Crystal, Symmetry, System, Theory, Remark, Result
monoclinic Nb₆C₅, -, "Nb-site Pb (site 2 of 2), 1 out of 18", PBEsol, -, density of states within about 0.4 eV of the Fermi energy 0.353 states/eV per atom
CoPt, -, "(001)-oriented film, approximately 7 Å thick, with Ni on the outermost Pt sites", r²SCAN, -, vacuum work function 4.78 eV
HgSbAs, P3m1, -, HSE06, -, density of states within about 0.2 eV of the Fermi energy 0.240 states/eV per atom; ⟨v_F⟩ 8.454 10⁵ m/s
ordered W₀.₅Mo₀.₅O₃, Pm, "2D form, thickness of 2 layers", LAK, doubtful, valence band maximum below the vacuum level 9.22 eV
Pd2AuAgSn4, P2/m, "neutral Sn vacancy (next to 2 Ag, 1 Au and 3 Pd), 32-atom cell", mBEEF, -, density of states within about 0.4 eV of the Fermi energy 0.398 states/eV per atom
Pt₄NiCo₅, Cmmm, -, PBEsol, -, volume 12.5 Å³/atom
BaAgCuAs2, P4/nmm, -, MS0, -, density of states within about 0.4 eV of the Fermi energy 0.376 states/eV per atom
SnAs, I4mm, "(100) surface, 4.0 Å film", PBEsol, -, density of states within about 0.2 eV of the Fermi energy 0.742 states/eV per atom